First-principles data

## AlGaNP (P3m1)
DFT (LDA) results
lowest optical phonon at the zone centre (negative if imaginary): 117.7 cm⁻¹